## solid Hf(C6H6NO)2(OiPr)2 (C6H6NO has SMILES Cc1cccc([O-])n1), molecular crystal, SG P21/c, 8 f.u./primitive cell, hypothetical packing modeled on the Ti analog
r2SCAN+rVV10//rev-vdW-DF2 results
remark: the same calculation in rev-vdW-DF2 missed its lab check on differences between like compounds
ΔE_sub (static, no vibrations): 139.7 kJ/mol
enthalpy of sublimation at 298 K, estimated as the static sublimation energy minus 2RT: 134.8 kJ/mol

## a Si dangling bond (backed by two Si and one O) with added H near the interface of SiO2 on Si(001) under 1.5% biaxial tension, 0.8 Å into the Si from interface 2
HISS results
remark: one site in one model; a lower structure may be missing; the same calculation in HSE06 missed its lab check
passivation energy relative to H2 molecules (negative if exothermic) with the Fermi level at Si midgap: -1.17 eV

## amorphous mixed oxide of indium, gallium and zinc in the atomic proportions 1:1:4, O atom (bonded to 1 Ga and 3 Zn; to 1 Ga and 2 Zn without the defect; 3.44 Å from the defect) at interstitial H (charge +1; as a hydroxyl; nearest metals Zn at 2.4 Å, Zn at 2.4 Å, Zn at 2.5 Å, Zn at 2.7 Å and In at 2.7 Å)
DFT (r2SCAN) results
remark: not checked against measurements; a learned potential made the glass; without the cell's charged background, about 0.2 eV higher per unit of positive charge; with the core hole its sign may differ
initial-state oxygen 1s core-electron binding energy minus its mean value in the film without defects: 0.74 eV
O 1s binding energy shift in the initial-state approximation, relative to the same atom without the defect: 0.74 eV

## (110) surface of molybdenum, initially bare, with 21.5 fluorine atoms added per square nanometer, recoil ejection of F from the surface, PKA: outermost F with 1 F–Mo bond to the surface, E_PKA = 5.745 eV, direction: outward normal, cell: 0.84 nm², temperature: 0 K, one trajectory
r2SCAN molecular dynamics results
peak retarding force on the recoiling fluorine atom: 4.37 eV/Å
height of the F atom above its initial position when the force peaks: 0.44 angstrom
ejection angle from the surface normal as the F clears the surface: 4 °
tangential kinetic energy of the fluorine atom as it breaks free of the surface: 0.00 eV
instantaneous kinetic energy of the substrate atoms as the F breaks clear: 0.49 eV
max atomic displacement (slab atoms, at the time of F escape): 0.26 angstrom

## an NbOI2-type monolayer of TiOCl2, relaxed from a polar start
DFT (PBEsol) results
remark: not checked against measurements
valence band edge Ev relative to the vacuum above the top surface: -7.594 eV
conduction-band minimum (CBM) measured from the upper-surface vacuum level: -5.615 eV

## the aqueous cleavage of the Si-Si bond of SiH(OH)-SiH2 in the ring SiH(OH)(SiH2)5 (a cluster model of amorphous silicon) by F⁻, 3 further explicit waters, etchant at 1 mol/L, associative path
ωB97M-V/C-PCM//B3LYP-D4 results
remark: this method missed its lab check; rough, as its top isn't a saddle
ΔG‡(25 °C, largest rise from reactants or any earlier minimum): 37.9 kJ/mol
log10 of the Eyring rate constant per bond (s⁻¹) at 25 °C and 1 M etchant: 6.1

## HZO [Pc, No. 7], Sc-Y pair (Sc_{Hf}–Y_{Hf}), polar orthorhombic phase, Hf and Zr in alternate (001) planes, charge -1, spin 1/2, about C1 symmetry, nucleus: O with 1 Hf at 2.08 Å, 1 Sc at 2.19 Å, 1 Zr at 2.22 Å and 1 O at 2.33 Å, 2.33 Å from the atom with the most spin
r2SCAN on HSE06 geometries results
remark: this charge is never the stable one; in a test radical the isotropic part was over 25% off the all-electron value
isotropic hyperfine interaction with the oxygen-17 nucleus: -71.7 MHz
electron–nuclear dipolar coupling constant T for ¹⁷O (A∥ = A_iso + 2T): -63.3 MHz

## wurtzite GaN [P63mc], Be on Ga's site next to Ge on Ga's site, in its lowest form at each charge
DFT (r2SCAN) results
remark: not checked against measurements
relaxation volume in charge state 0: -8.2 Å^3
strain derivative of the formation energy in charge state 0 under tensile biaxial strain in the (001) plane: 164 meV/%
rate of change of the formation energy with uniaxial-stress tensile strain along [100], q = 0, lowest value over orientations: 54 meV/%
dE_f/dε for uniaxial stress ∥ [100] (ε > 0 in tension, q = 0, max. over orientations): 56 meV/%

## monolayer boron phosphide on a polar monolayer of CuInP2Se6, 2×2 on 1×1 cells, the polar layer strained to fit, the polar layer's dipole away from boron phosphide, which lies on its side without the Cu
HSE06 on r2SCAN+rVV10 geometries results
remark: not checked against measurements
valence band top relative to E_vac on the upper side, at the folded-zone K point of the supercell: -5.461 eV
layer-resolved VBM weight (layer 1, numbered bottom to top): 4 %
layer-resolved VBM weight (layer 2, numbered bottom to top): 96 %
conduction-band minimum (CBM) at Γ in the folded zone, measured from the upper vacuum level: -4.275 eV
layer 1 character of the conduction-band minimum (bottom layer = 1): 97 %
layer 2 character of the conduction-band minimum (bottom layer = 1): 3 %

## perovskite polymorph of PbTiO3, epitaxial (110) film, +2% in-plane biaxial strain, P1 symmetry
r2SCAN+rVV10 results
remark: not checked against measurements
mean lead–ligand distance: 2.647 angstrom
d_min of Pb bonds: 2.434 angstrom
effective co-ordination number of lead: 7.8
maximum displacement of lead atoms from their ideal sites: 0.51 angstrom
mean titanium–ligand distance: 1.909 angstrom
d_min of Ti bonds: 1.779 angstrom

## glassy GeSe2, reaction Ge-Se + HCl → Ge-Cl + H-Se of one molecule with one Ge-Se bond, single representative site in the absence of the molecule, bond length 2.38 Å, bond angle 80° at Se, nearest neighbors 4 Se for the attacked Ge and 2 Ge for the leaving Se
r2SCAN+rVV10 results
remark: a learned potential made the glass
net charge on the attacked Ge by Bader partitioning: 1.00 e
AIM charge on the departing selenium atom: -0.50 e

## 2H-aluminum nitride, O-Si pair (O_{N}–Si_{Al}), q = 0, point group Cs
RPBE at r2SCAN's lattice results
mean O–Al distance (defect O to 3 Al neighbours): 1.803 angstrom
mean Si–N distance (defect Si to 3 N neighbours): 1.854 angstrom